DFT results

compound & space group & system & functional & remark & result \\
\hline
monoclinic ZrO2 & P21/c & Ge on Zr's site next to a vacancy of O, charge 0, on the O site with 3 Zr at 2.05 to 2.16 Å, atom: Ge with 3 O at 1.90 to 2.03 Å, part of the defect & r²SCAN & - & QTAIM atomic charge of Ge in the ground state 1.36 e \\
Al3Sc & Pm-3m & Ge on Al's site & r²SCAN & - & Bader charge on Ge -1.44 e; μ(Ge) 0.0 μB; relaxation volume ΔV_rel -0.9 Å3; d_min(Ge-Sc) 2.84 Å; d_min(Ge-Al) 2.93 Å \\
argutite (germanium(IV) oxide) & - & Si–H defect pair (Si_Ge–H_i), net charge +1 e & r²SCAN & - & Ge Bader charge (one atom, 3.0 Å from the defect center) 2.58 e; O Bader charge averaged over 2 atoms located 3.1 Å from the center of the defect -1.30 e; Ge Bader charge (one atom, 3.6 Å from the defect center) 2.58 e; O Bader charge (one atom, 3.6 Å from the defect center) -1.28 e; O Bader charge averaged over 2 atoms located 3.7 Å from the center of the defect -1.29 e \\
β-trisilicon tetranitride & - & Ge–vacancy defect pair (GeSi–VSi), charge -2, on the N site with 3 Si at 1.73 Å, atom: Ge with 4 N at 1.80 to 1.88 Å, part of the defect & r²SCAN & - & QTAIM atomic charge of Ge in the ground state 2.14 e \\
OH-terminated α-cristobalite SiO2(101) bearing 4.9 single Si–OH groups per square nanometer & - & Ge atom (in Cl3GeH2HfO3; bonded to 3 O, and to O of the surface) of the adsorbed product of the step Ge-O-H* + HfCl4 → Ge-O-HfCl3* + HCl (earlier: GeCl4 binds at O-H and loses Cl as HCl, then H2O replaces the grafted group's Cl with OH, releasing HCl (three times)), adsorption density 0.61 nm⁻² & r2SCAN on r2SCAN+rVV10 geometries & the product may have lower forms & Q_Bader of Ge (ground state) 2.49 e; final-state partial charge on Ge from Bader analysis, including the charge of the core hole 2.80 e; Bader electron gain ΔN of the adsorbate in response to core ionization (overestimates the transferred charge) 0.22 \\
diamond-cubic Ge & Fd-3m & Hf on Ge's site, at the measured lattice, charge 0 & r²SCAN & - & Ge Bader charge averaged over 4 atoms located 2.6 Å from the center of the defect -0.41 e; Ge Bader charge averaged over 6 atoms located 4.0 Å from the center of the defect 0.00 e; Ge Bader charge averaged over 5 atoms located 4.1 Å from the center of the defect 0.00 e; Ge Bader charge averaged over 2 atoms located 4.7 Å from the center of the defect 0.00 e \\
gold & Fm-3m & Ge replacing Au at the coherent twin interface with (111) twin plane & r²SCAN & - & net atomic charge of Ge from Bader analysis, site nearest the fault plane 0.49 e; nearest-neighbour distance of Ge at the site closest to the fault plane 2.917 Å; Q_Bader(Ge), far from the fault 0.50 e; d_NN(Ge) far from the fault 2.91 Å; relaxation volume Ω_rel in the bulk-like region distant from the fault 0.8 Å3 \\
indium monophosphide & F-43m & substitutional Ge on the P sublattice at an anti-phase boundary on (110), after shear displacement parallel to the boundary plane, starting from the ideal structure, defect charge q = -1 & r²SCAN & - & net atomic charge of Ge from Bader analysis, site nearest the fault plane -0.23 e; nearest-neighbour distance of Ge at the site closest to the fault plane 2.347 Å; Q_Bader(Ge), far from the fault -0.58 e; d_NN(Ge) far from the fault 2.559 Å \\
moly disilicide & I4/mmm & vacancy-mediated migration of Ge, replacing silicon, with a silicon-site vacancy as its partner & r²SCAN & - & Q_B(Ge, TS) from Bader charge analysis -0.21 e; local magnetic moment on Ge in the transition state 0.0 μB; relaxation volume at the saddle point 1.7 Å3; nearest germanium-silicon distance at the transition state 2.61 Å; nearest germanium-molybdenum distance at the transition state 2.62 Å \\
elemental ruthenium & P63/mmc & Ge substituting for Ru at the I1 intrinsic stacking fault on (0001) & r²SCAN & - & net atomic charge of Ge from Bader analysis, site nearest the fault plane 0.15 e; nearest-neighbour distance of Ge at the site closest to the fault plane 2.679 Å; Q_Bader(Ge), far from the fault 0.18 e; d_NN(Ge) far from the fault 2.654 Å; relaxation volume Ω_rel in the bulk-like region distant from the fault 0.9 Å3 \\
gallium monophosphide & F-43m & Ge replacing P at the coherent twin interface with (111) twin plane, rotational twin, charge state -1 & r2SCAN (VASP) & - & net atomic charge of Ge from Bader analysis, site nearest the fault plane -0.4 e; closest germanium–gallium contact at the position nearest the plane of the fault 2.371 Å; off-site shift Δr(Ge) at the site closest to the fault 0.01 Å; Q_Bader(Ge), far from the fault -0.4 e; shortest nearest-neighbour distance d(Ge–Ga) at a site remote from the fault 2.369 Å; off-site shift Δr(Ge) at a site remote from the fault 0.00 Å \\
substitutional germanium on an tantalum site in a-Ta2N & - & arithmetic mean over sites & r²SCAN & a learned potential made the glass & Bader charge of Ge -0.36 e; V_Bader(Ge) 17.1 Å3; Ge magmom 0.0 μB; shortest interatomic distance from Ge 2.23 Å \\
aluminium nitride & P63mc & Ge_N at the (0001) I2 stacking fault, net charge -1 e & r²SCAN & - & net atomic charge of Ge from Bader analysis, site nearest the fault plane -2.77 e; nearest-neighbour distance of Ge at the site closest to the fault plane 2.2 Å; Q_Bader(Ge), far from the fault -2.83 e; d_NN(Ge) far from the fault 2.198 Å \\
indium mononitride & P63mc & Ge substituting for N at the I1 intrinsic stacking fault on (0001), net charge -1 e & r²SCAN & - & net atomic charge of Ge from Bader analysis, site nearest the fault plane -0.79 e; nearest-neighbour distance of Ge at the site closest to the fault plane 2.454 Å; Q_Bader(Ge), far from the fault -0.80 e; d_NN(Ge) far from the fault 2.452 Å \\
substitutional germanium on an tantalum site in a-Ta36Si14N50 & - & arithmetic mean over sites & r²SCAN & a learned potential made the glass & Bader charge of Ge 0.95 e; V_Bader(Ge) 12.2 Å3; Ge magmom 0.0 μB; shortest interatomic distance from Ge 1.91 Å \\
NiAl & Pm-3m & Ge migration by the vacancy mechanism, on Ni's site, paired with a vacancy of Ni & r²SCAN & - & net atomic charge of Ge from Bader analysis, lowest-energy state -1.58 e; m_Ge, lowest-energy state 0.0 μB; relaxation volume in the lowest-energy state 4.3 Å3; nearest germanium-aluminum separation in the lowest-energy state 2.56 Å; nearest germanium-nickel separation in the lowest-energy state 2.75 Å \\
nickel monosilicide & Pnma & Ge_i diffusion, cell setting with b < a < c & r²SCAN & - & net atomic charge of Ge from Bader analysis, lowest-energy state 0.23 e; m_Ge, lowest-energy state 0.0 μB; relaxation volume in the lowest-energy state 21.7 Å3; nearest germanium-nickel separation in the lowest-energy state 2.19 Å; nearest germanium-silicon separation in the lowest-energy state 2.56 Å \\
zinc-blende SiGe & F-43m & Sn on Ge's site next to a vacancy of Si, an ordered alloy, charge -2, atom: Ge with 3 Si at 2.40 to 2.44 Å and 1 Sn at 2.93 Å, 2.2 Å from the defect & r²SCAN & leaves out electrons in basins with no nucleus & QTAIM atomic charge of Ge in the ground state -0.28 e; Ge Bader charge variation ΔQ with respect to the perfect lattice 0.07 e \\
indium monoarsenide & F-43m & Ge replacing As at the coherent twin interface with (111) twin plane, rotational twin, charge state -1 & r²SCAN & - & net atomic charge of Ge from Bader analysis, site nearest the fault plane -0.56 e; nearest-neighbour distance of Ge at the site closest to the fault plane 2.584 Å; Q_Bader(Ge), far from the fault -0.55 e; d_NN(Ge) far from the fault 2.584 Å \\